According to RPBE at r2SCAN's lattice, a P dopant on an O site in α-quartz SiO2 (charge -1, C1 symmetry, atom: the defect's P, with 2 Si as neighbours) has an Einstein frequency along the stiffest axis (all other atoms fixed) of 485 cm-1.

At the TASK level, interstitial hydrogen near the interface between amorphous HfO2 and the underlying amorphous SiO2 (0.5 Å into the amorphous SiO2 from interface 2, bonded to 1 O at charge +1, bonded to 1 Si at charge -1) (remark: one site in one model; the same calculation in HSE06 missed its lab check) shows a thermodynamic transition level ε(+1/-1) relative to the valence band maximum of amorphous HfO2 of 3.63 eV.

At the a collision-limit estimate on r2SCAN-D4//PBE0-D3(BJ) with Lindemann falloff level, the gas-phase reaction AlH(CH3)I → Al(CH3)I + H (remark: not checked against measurements) shows a log10 of the upper-bound rate coefficient in s⁻¹ (300 °C, 100 Pa N2 buffer gas) of -13.8.

At the PBEsol ΔSCF on r2SCAN+rVV10 geometries level, a surface Ru atom (bonded to 9 Ru, and to Cl of the adsorbate; level with the adsorbate-free surface's top heavy atom; one of 6 alike) beside reacted SOCl2 (split into OS (on Ru) and 2 × Cl (on Ru)) on clean Ru(0001) (coverage 0.99 per nm²) (remark: other products may be lower) shows a Ru 3d5/2 core-level binding energy (CLBE, Fermi-level reference, aligned to one measured peak) of 279.76 eV and a Ru 3d5/2 binding energy shift relative to the substrate peak of -0.23 eV.

At the r2SCAN+rVV10 level, Al0.67Sc0.33N (wurtzite), Mg content 2.08% and Hf content 2.08% of cation sites (stress-free, one quasi-random Al30Sc16HfMgN48 cell) shows a V/N_cation of 23.26 Å3, a lattice constant ratio (c/a) of 1.522 and a mean wurtzite internal parameter u of 0.3968.

According to DD-RSH-CAM, the Na interstitial in wurtzite InN has a distance between Na and its nearest neighbor N in the +1 charge state of 2.27 Å.

At the ωB97M-V//r2SCAN+rVV10 level, the reaction Be (adatom) + Ga (top layer) → Be (top layer) + Ga (adatom) (an adatom's exchange into the top layer) on GaAs(110) clean surface (1.35 nm² cell) (remark: not checked against measurements) shows an E_a of 0.39 eV and a reverse reaction barrier of 1.27 eV.

According to r2SCAN+rVV10 on r2SCAN geometries, an excess In atom in non-crystalline Si4O5N2 (mean over cells' lowest sites) (remark: not checked against measurements; a learned potential made the glass; inside a band) has an ε(2+/3+) − E_v of -0.65 eV.

According to PBEsol, monoclinic (P21/c) Hf0.5Zr0.5O2 with C on 3.12% of the cation sites (stress-free, one quasi-random Zr16Hf15CO64 cell) (remark: not checked against measurements) has a smallest pseudocubic lattice constant of 5.131 Å, an intermediate pseudo-cubic cell parameter of 5.176 Å and a maximum pseudocubic lattice parameter of 5.298 Å.

According to B3LYP-D4/C-PCM, the second transition state in the aqueous cleavage of the Si-N bond of SiH2(NH2)-NHSiH3 (a cluster model of hydrogen-rich nitride or polysilazane) by acid hydrolysis with H3O⁺ (3 further explicit waters, etchant at 1 mol/L, associative path; at this point: H transfer) has a length of the Si–N bond to the leaving group of 1.750 Å and an abs(ν_imag) of 525 cm-1.

At the HSE06 on r2SCAN geometries level, a single Co impurity in hydrogenated a-SiC with 42% H (charge -1, Fermi level at mid-gap, mean over cells' lowest sites) (remark: not checked against measurements; the glass is a bond-switching model; the glass settled further in some cells) shows a solution energy relative to a free cobalt atom of -1.16 eV.

According to r2SCAN+rVV10 on rescaled rev-vdW-DF2 geometries, substitutional Sb on one Si site 0.4 Å below the Si-terminated ZrSi2(021) surface (axes c < a < b) (remark: the same calculation in rev-vdW-DF2 missed its lab check on pure metals) has a substitutional impurity formation energy (μ_Sb set by gaseous SbH3 minus 3/2 H2, μ_Si by bulk solid Si) of -2.44 eV and an energy of the impurity at this site relative to the same kind of site 5.3 Å deep (negative means more stable here) of -1.50 eV.